We ran ωB97M-V//r2SCAN+rVV10 on bis(cyclopentadienyl)ruthenium adsorbed on (101) surface of α-cristobalite SiO$_{2}$ at a coverage of 4.9 NH$_{2}$ nm⁻² (1.63 nm² cell) (remark: not checked against measurements; the slab has a lower form; the surface is metastable, as it has a lower form) and found that its ΔE$_{ads}$ for the molecularly adsorbed state (negative = stable) is -0.86 eV.
We ran r2SCAN+rVV10 on the reaction Ru(PhEt)(Et-chd·H)* + H2 → Ru(Et-chd·H)(H2)* + PhEt (with further changes of bonds) on amorphous HfO$_{2}$ surface with OH groups at a density of 6.7 nm⁻², following the adsorption step Ru(PhEt)(Et-chd) + O-H* → O-Ru(PhEt)(Et-chd·H)* (1.19 nm² cell) (remark: not checked against measurements; a lower path may exist; one patch of a glass that a learned potential made; the precursor's own reaction is doubtful; the saddle covers only part of the step) and found that its energy barrier with respect to the adsorbed state is 1.25 eV and its apparent barrier (transition state vs. separated reactants) is 1.11 eV.